r²SCAN+U predicts that A-site-ordered perovskite BaLaCo2O6 (space group P4/mmm) has a resistivity times mean free path along worst axis of 41.8 ×10⁻¹⁶ Ω m². r2SCAN predicts that SrLaAu (space group Cmcm, no. 63) has a resistivity times mean free path along worst axis of 27.5 ×10⁻¹⁶ Ω m². r2SCAN gives La4CoCu (space group P21/m, no. 11) a resistivity times mean free path along worst axis of 27.3 ×10⁻¹⁶ Ω m². r2SCAN predicts that Sc3PdCu8 (space group P3m1, no. 156) has a resistivity times mean free path along worst axis of 24.4 ×10⁻¹⁶ Ω m². r2SCAN predicts that Ti5Ga2As (space group Amm2, no. 38) has a resistivity times mean free path along worst axis of 47.3 ×10⁻¹⁶ Ω m². r2SCAN gives SrNi4P2 (space group R-3m) a resistivity times mean free path along worst axis of 180 ×10⁻¹⁶ Ω m². r2SCAN gives LaMg2Ni (space group Cmcm) a resistivity times mean free path along worst axis of 35.4 ×10⁻¹⁶ Ω m². r2SCAN predicts that NiP2 (space group Pnnm, no. 58) has a resistivity times mean free path along worst axis of 38.3 ×10⁻¹⁶ Ω m².